Simulation summary

Compound & Symmetry & System & Method & Remark & Magnetization M [Bohr magnetons per atom] \\
\hline
Mn$_3$Ga & P6$_3$/mmc, no. 194 & (10$\bar{1}$0) face, 13.2 Å slab & HSE12s & not the ground state; doubtful: the cells may be in different spin or electronic states, so their differences needn't come from the stated change & 2.84 \\
PdNi$_5$ & P$\bar{6}$2m, no. 189 & (10$\bar{1}$0) face, 11.3 Å slab & r²SCAN & - & 0.69 \\
CuO2Br & R-3m & (11-20) surface, 4.7 Å film & HSE06 & - & 0.17 \\
CsFe$_2$Sb$_2$ & I4/mmm, no. 139 & - & GGA-PBEsol & doubtful: the cells may differ in a second way, such as a distortion that only some of them made, so their differences needn't come from the stated change & 0.74 \\
Cs$_2$VF$_4$ & I4/mmm, no. 139 & (100) face, 4.2 Å slab & HSE06 & not the ground state & 0.43 \\
PrAlH$_6$ & R$\bar{3}$m, no. 166 & (11$\bar{2}$0) face, 12.6 Å slab & HSE03 & - & 0.25 \\
IrCoNiAl$_3$ & Amm2, no. 38 & (010) face, 8.2 Å slab & GGA-PBEsol & - & 0.00 \\
MnNiCu2 & I4/mmm & - & GGA-PBEsol & - & 1.02 \\
Pd$_2$Ni & C2/m, no. 12 & (001) face, 11.6 Å slab & GGA-PBEsol & - & 0.50 \\
BaVF$_6$ & R$\bar{3}$m, no. 166 & (11$\bar{2}$0) face, 3.7 Å slab & r2SCAN+rVV10 & - & 0.12 \\
MnIr2Al4 & R-3m & (0001) surface, 6.7 Å film & MVS & doubtful & 0.44 \\
TaFe & Pm$\bar{3}$m, no. 221 & (110) face, 4.3 Å slab & GGA-PBEsol & - & 0.00 \\
HfVAu4 & P4/mmm & (101) surface, 12.8 Å film & HSE06 & - & 0.44 \\
Sr$_2$CaRuO$_6$ & Fm$\bar{3}$m, no. 225 & - & HSE06 & not the ground state & 0.20 \\
Co3NiCu3 & I4mm & - & r²SCAN & - & 0.86 \\
CoNi2Cu2Al5 & P4mm & (110) surface, 4.1 Å film & GGA-PBEsol & - & 0.01 \\
ScCr$_2$Te$_4$ & C2/m, no. 12 & - & LDA & - & 0.95 \\
CsCo$_2$P$_2$ & I4/mmm, no. 139 & (101) face, 14.1 Å slab & GGA-PBEsol & - & 0.07 \\
Ti$_2$VS$_4$Te$_2$ & C2/m, no. 12 & - & HSE06+D3(BJ) & - & 0.20 \\
Ti$_6$NiAs$_2$ & - & (10$\bar{1}$0)-oriented slab, roughly 12 angstroms thick, using the ordered phase's crystallographic axes, outermost titanium atoms replaced by hafnium & r²SCAN & - & 0.19 \\
MnRu$_5$Al$_4$ & P4/mmm, no. 123 & (110) face, 8.4 Å slab & LDA & - & 0.26 \\
MnAg$_3$S$_4$ & I$\bar{4}$2m, no. 121 & (100) face, 14.0 Å slab & r²SCAN & - & 0.25 \\
CoNi5 & P4/mmm & - & r²SCAN & - & 0.91 \\
NaGdSe$_2$ & R$\bar{3}$m, no. 166 & (11$\bar{2}$0) face, 8.3 Å slab & HSE06 & - & 1.75 \\
Rb$_2$VCl$_3$F & Immm, no. 71 & (100) face, 4.2 Å slab & r2SCAN+D3(BJ)-ATM & not the ground state & 0.43 \\
FeCo4Ni4 & I4/mmm & - & r2SCAN+rVV10 & - & 1.43 \\
CaCoMnGe$_2$ & I$\bar{4}$m2, no. 119 & (100) face, 3.9 Å slab & LDA & - & 0.73 \\
RbFeS$_2$ & C2/c, no. 15 & - & GGA-PBEsol & - & 0.25 \\
Ba$_2$CuSi$_2$O$_7$ & P$\bar{4}$2$_1$m, no. 113 & - & r2SCAN+D4 & - & 0.08 \\
Ba$_3$Ta$_2$CrO$_9$ & P$\bar{3}$m1, no. 164 & - & r2SCAN+rVV10 & - & 0.13 \\
RuCrP$_2$ & Pmc2$_1$, no. 26 & (110) face, 8.1 Å slab & r²SCAN & - & 0.70 \\
LaFe & R$\bar{3}$m, no. 166 & (11$\bar{2}$0) face, 5.9 Å slab & HSEsol & doubtful: the result may owe much to the strain of another method's geometry & 0.72 \\